compound & symmetry & case & theory & result \\
\hline
ordered YTa$_{0.5}$Nb$_{0.5}$N$_{2}$O & Pm & - & MACE-MPA-0 (machine-learned potential) & shear sound speed (polycrystalline) 2.634 km/s; Debye characteristic temperature from elastic data 370.1 K \\
Ti$_{4}$Al$_{3}$ & - & (0001)-oriented slab, roughly 11 Å in thickness, outermost Al sites occupied by In & DFT-PBEsol & work function φ 4.44 eV \\
ZrIr2In & P4/mmm & neutral Ir-on-In antisite, 32-atom cell, from the pure elements & DFT-r2SCAN & ΔE$_{f}$ -0.94 eV \\
TaMo3S6Se2 & P-6m2 & neutral Se vacancy, 48-atom cell & TM & density of states within about 0.4 eV of the Fermi energy 0.184 states/eV per atom \\
ZrPt$_{6}$Zn$_{5}$ & C2/m & neutral Zr on the Pt site (next to 4 Pt, 7 Zn and 1 Zr), 36-atom supercell, elemental reference states & DFT-PBEsol & ΔE$_{f}$ 0.89 eV \\
Mg4Sn3Ge3O16 & P3m1 & neutral Mg vacancy (site 1 of 4), 26-atom cell & DFT-HSE06 & calculated largest gap near E$_{F}$ 2.899 eV; calculated energy of the lowest unoccupied state relative to the highest occupied state 0.000 eV; total spin magnetic moment of the cell 2 μ_B; largest local spin magnetic moment μ$_{spin}$ 0.560 μ_B \\
B2 CoAl & Pm-3m & - & DFT (LDA) & density of states within about 0.4 eV of the Fermi energy 0.481 states/eV per atom \\
La$_{4}$Pt$_{3}$Zn & Pmm2 & - & r2SCAN+SOC & density of states within about 0.4 eV of the Fermi energy 0.755 states/eV per atom \\
(11$\bar{2}$0) CaLaAsSe surface & R3m & thickness t = 12.8 Å & DFT-HSE06 & EA 2.91 eV \\
Sc$_{6}$Pd$_{2}$Ga$_{3}$Sn & I4mm & - & DFT-HSE06 & density of states within about 0.4 eV of the Fermi energy 0.469 states/eV per atom; E$_{mix}$ (ref. Sc$_{3}$PdGa$_{2}$ and Sc$_{3}$PdSn$_{2}$, both P4/mmm) 19.56 meV per atom \\
MgGa12 & Im-3 & neutral B interstitial, 52-atom cell & vdW-DF3-opt2 & density of states within about 0.4 eV of the Fermi energy 0.398 states/eV per atom \\
ScHfIrCu & F$\bar{4}$3m & - & DFT-PBEsol & cell volume per atom 16.6 Å³ per atom \\